trigonal ordered Hg₀.₅Cd₀.₅Te in P3m1, No. 156 was studied in r2SCAN+rVV10 shifted to the HSE06 gap, where its refractive index at long wavelengths equals 3.07, its electronic permittivity equals 9.44, its refractive index at 589 nm equals 3.19, its birefringence at long wavelengths equals 0.083, its birefringence at 589 nm equals 0.001 and its onset of direct absorption at 1 per μm equals 0.66 eV.

orthorhombic yttrium indium sulfide Y₆InS₄ in Cmcm, No. 63 was studied in HSE06 hybrid DFT, where its calculated band gap equals 0.0 eV.

Within r2SCAN meta-GGA, hexagonal InGa₂ intermetallic in P6₃/mmc, No. 194 (remark: elastically unstable) is found to have an elastic constant (C11) of 48.8 GPa, an elastic constant (C12) of 48.8 GPa, an elastic constant (C13) of 46.1 GPa, an elastic constant (C33) of 67.2 GPa and an elastic constant (C44) of -0.6 GPa.

orthorhombic thallium nickel oxide Tl₂NiO₄ in Ima2, No. 46 was studied in r2SCAN+U, where its distance to the next valence band of its spin equals 0.00 eV.

TbY3V4O16 in C222 was studied in r2SCAN meta-GGA, where its distance to the next valence band equals 0.03 eV.

UCuGe in P-6m2 was studied in r2SCAN meta-GGA, where its plasma frequency equals 2.18 eV, its rms Fermi velocity equals 2.25 ×10⁵ m/s, its resistivity times mean free path equals 25.3 ×10⁻¹⁶ Ω m², its lowest plasma frequency equals 1.98 eV, its highest plasma frequency equals 2.27 eV and its resistivity times mean free path along best axis equals 22.7 ×10⁻¹⁶ Ω m².

Within r2SCAN meta-GGA, orthorhombic SrAg₂GaAl intermetallic in Imm2, No. 44 is found to have an elastic constant (C44) of 17.7 GPa, an elastic constant (C55) of 24.2 GPa and an elastic constant (C66) of 12.1 GPa.

Within r2SCAN meta-GGA, cubic scandium rhodium antimonide ScRhSb in F4̄3m, No. 216 is found to have an elastic constant (C11) of 195 GPa, an elastic constant (C12) of 86.5 GPa and an elastic constant (C44) of 44.8 GPa.